HfMn$_{2}$As$_{2}$ in I4/mmm, No. 139 by DFT-LDA => cell volume per atom 14 Å³ per atom